DFT results

TmNi4Au (space group F-43m), (110) surface, ending in half a plane of Ni over TmNi2Au by r2SCAN => E_surf 2.00 J/m^2
cubic ordered GaSb0.75As0.25 (space group P-43m), substitutional Mg impurity at the Ga site, under the most favorable growth conditions for the defect by r²SCAN+rVV10 with HSE06 band edges => E_f(q = 0, E_F = E_VBM) 0.88 eV, E_f(q = -1, E_F = E_VBM) 0.90 eV
orthorhombic AlCa4N (space group Cmcm) by r²SCAN+rVV10 => monolayer total magnetic moment 0.15 μB per formula unit, monolayer thickness between outermost atomic centers 6.60 Å, interlayer distance in the bulk crystal 8.89 Å, minimum interlayer atom–atom distance 3.47 Å
orthorhombic Mg2PN3 (space group Cmc2_1), Mg interstitial, under the most favorable growth conditions for the defect by r²SCAN with HSE06 band edges => E_f(q = +2, E_F = E_VBM) -0.01 eV, E_f(q = +1, E_F = E_VBM) 4.25 eV
hexagonal LaSeF (lanthanum fluoride selenide) (space group P6_3/mmc), La interstitial, under the most favorable growth conditions for the defect by r²SCAN with HSE06 band edges (remark: further charges may be stable) => E_f(q = +3, E_F = E_VBM) -1.69 eV
tetragonal Ir4NiY2Si3(001) slab (space group P-4m2), outermost layer Si, subsurface 2 Ir and, on the other side, outermost layer Y, subsurface Ir by r2SCAN => average surface formation energy 1.88 J/m^2, mean tensile surface stress averaged over in-plane directions 1.3 N/m
tetragonal Co2ScSi2(101) slab (space group I4/mmm), outermost layer a half-occupied layer of Sc, subsurface Co by r2SCAN => change in distance of the outermost Sc atoms from the slab midplane on relaxation -0.32 Å
Sc6TeO12 (space group R-3), Te on Sc's site by HSE06 => charge-state transition level (+3/+1) referenced to the VBM 2.08 eV, charge-state transition level (+3/+1) under the CBM 3.32 eV
orthorhombic distrontium germanide(101) slab (space group Pnma), outermost layer SrGe, subsurface Sr by r2SCAN => WF 2.67 eV
tetragonal Zn2TiO4 (zinc orthotitanate) (space group P4_322), (001) slab, outermost layer a half-occupied layer of Zn, subsurface O, from the bulk band edges by r2SCAN => electron affinity 3.65 eV
monoclinic AgSnO5P(110) slab (space group C2/c), outermost layer Ag, subsurface O and OP by r2SCAN => half the trace of the surface stress tensor (tensile positive) 2.1 N/m
orthorhombic MnSmCsSe3(011) slab (space group Cmcm), outermost layer Mn, subsurface Se by r²SCAN+rVV10 (remark: 4f moments left out) => local magnetic moment of the topmost Mn atoms 4.16 μ_B
tetragonal SnPt5P(100) slab (space group P4/mmm), outermost layer a half-occupied layer of Pt2Sn, subsurface Pt3P by r2SCAN => E_surf 1.38 J/m^2
cubic TlLa3C(111) slab (space group Pm-3m), outermost layer C, subsurface La3Tl and, on the other side, outermost layer La3Tl, subsurface C by r2SCAN => average surface formation energy 0.95 J/m^2, mean tensile surface stress averaged over in-plane directions 0.9 N/m
zincblende gallium(III) arsenide (space group F-43m), substitutional O impurity at the As site by HSE06 (remark: the host may rearrange around O_As(-1)) => charge-state transition level (+1/-1) referenced to the VBM 0.97 eV, charge-state transition level (+1/-1) under the CBM 0.38 eV
cubic WSnCu6Se8 (space group F-43m), vacant Cu site by r²SCAN with HSE06 band edges => charge-state transition level (0/-1) referenced to the VBM 0.14 eV, charge-state transition level (0/-1) under the CBM 0.91 eV
tetragonal PtMn3(001) slab (space group I4/mmm), outermost layer MnPt, subsurface 2 Mn by r2SCAN => WF 4.05 eV
hexagonal gallium sesquisulfide, vacant S site, 6a site at x = 0.0, y = 0.35, z = 0.87, growth conditions giving the lowest defect formation energy by r²SCAN with HSE06 band edges (remark: further charges may be stable) => defect formation energy E^f for a mid-gap Fermi level 1.46 eV
Aurivillius-phase W2Bi2O9 (space group Pbcn), H interstitial, under the most favorable growth conditions for the defect by r²SCAN with HSE06 band edges => E_f(q = +1, E_F = E_VBM) -1.90 eV
hexagonal IrMn3(10-10) slab (space group P6_3/mmc), outermost layer 2 Mn, subsurface MnIr by r2SCAN => change in distance of the outermost Mn atoms from the slab midplane on relaxation -0.02 Å
tetragonal AuBiOTe(111) slab (space group P4/nmm), outermost layer a half-occupied layer of Au, subsurface Bi, from the bulk band edges by HSE06 => electron affinity 4.37 eV
C2H2AgClN2S2 (space group P212121), (010) surface, ending in H (out of NH) over Cl, S, AgC, N (out of NH) and C by r²SCAN+rVV10 => E_surf 0.30 J/m^2
rhombohedral InPd3Ca2(0001) slab (space group R-3m), outermost layer In, subsurface Ca and, on the other side, outermost layer Ca, subsurface 3 Pd by r2SCAN => average surface formation energy 1.13 J/m^2, mean tensile surface stress averaged over in-plane directions 2.1 N/m
alpha-tellurium dioxide (space group P4_12_12), substitutional Sn impurity at the Te site by r²SCAN with HSE06 band edges (remark: further charges may be stable) => no. of unpaired e⁻ (charge 0) 0.00, no. of unpaired e⁻ (charge -1) 1, no. of unpaired e⁻ (charge -2) 0.00